Calculations on Al2Te2Se [Cc] with r2SCAN+rVV10 yield a heat of formation of -0.7 eV/atom.